At the ωB97M-V//ωB97X-D3(BJ) level, gaseous Rh(acac)(cod) (name: (acetylacetonato)(1,5-cyclooctadiene)rhodium) shows an energy change of the cation on relaxation from the neutral geometry of -0.27 eV.
At the ωB97M-V//ωB97X-D3(BJ) level, gaseous Zr(CH2Ph)Cl3 (name: (benzyl)trichlorozirconium) shows a change in cation energy upon geometry optimization from the neutral structure (cation rearranges) of -1.00 eV and an energy change on anion relaxation after vertical electron attachment (with structural rearrangement) of -0.50 eV.
According to ωB97M-V//ωB97X-D3(BJ), gaseous Nb(NtBu)(NEt2)2 (name: (tert-butylimido)bis(diethylamido)niobium) has a change in cation energy upon geometry optimization from the neutral structure (cation rearranges) of -0.47 eV and an energy of the optimised anion relative to the vertically formed anion of -0.08 eV.
At the ωB97M-V//ωB97X-D3(BJ) level, gaseous MeCH=NH (name: ethanimine) shows an energy change of the cation on relaxation from the neutral geometry of -0.73 eV.
According to ωB97M-V//ωB97X-D3(BJ), gaseous TaF4(NHtBu) (name: (tert-butylamido)tetrafluorotantalum) (remark: the ion is at best metastable) has an energy change of the cation on relaxation from the neutral geometry of -0.96 eV.
At the ωB97M-V//ωB97X-D3(BJ) level, gaseous SnO(OH) (name: hydroxooxotin) shows a change in cation energy upon geometry optimization from the neutral structure (cation rearranges) of -1.54 eV and an energy of the optimised anion relative to the vertically formed anion of -0.33 eV.
According to ωB97M-V//ωB97X-D3(BJ), gaseous In(NMe3) (name: (trimethylamine)indium) has an energy change of the cation on relaxation from the neutral geometry of -0.04 eV.
According to ωB97M-V//ωB97X-D3(BJ), gaseous BF(OH2) (name: aquafluoroboron) (remark: the neutral has a lower form) has an energy change of the cation on relaxation from the neutral geometry of -2.54 eV.
According to ωB97M-V//ωB97X-D3(BJ), gaseous Ir(NH3) (name: ammineiridium) has an energy change of the cation on relaxation from the neutral geometry of -0.02 eV.
At the ωB97M-V//ωB97X-D3(BJ) level, gaseous CdF2 (name: cadmium difluoride) shows an energy change of the cation on relaxation from the neutral geometry of -0.22 eV and an energy of the optimised anion relative to the vertically formed anion of -0.78 eV.
According to ωB97M-V//ωB97X-D3(BJ), gaseous GeCl2(NMe2)2 (name: dichlorobis(dimethylamino)germane) has an energy change of the cation on relaxation from the neutral geometry of -0.67 eV.
According to ωB97M-V//ωB97X-D3(BJ), gaseous V(NMe2)2 (name: bis(dimethylamido)vanadium) has an energy change of the cation on relaxation from the neutral geometry of -0.43 eV.
At the ωB97M-V//ωB97X-D3(BJ) level, gaseous CuCl(thf) (name: chloro(tetrahydrofuran)copper) shows an energy change of the cation on relaxation from the neutral geometry of -0.24 eV.
At the ωB97M-V//ωB97X-D3(BJ) level, gaseous HfCl(OH) (name: chloro(hydroxo)hafnium) (remark: the spin-orbit correction may lower a closed shell slightly too much) shows an energy change of the cation on relaxation from the neutral geometry of -0.50 eV and an energy of the optimised anion relative to the vertically formed anion of -0.11 eV.
According to ωB97M-V//ωB97X-D3(BJ), gaseous C5F12 (name: perfluoropentane) has an energy change of the cation on relaxation from the neutral geometry of -0.72 eV.
At the ωB97M-V//ωB97X-D3(BJ) level, gaseous LaH(vinyl)2 (name: hydridodivinyllanthanum) shows a change in cation energy upon geometry optimization from the neutral structure (cation rearranges) of -3.60 eV and an energy of the optimised anion relative to the vertically formed anion of -0.09 eV.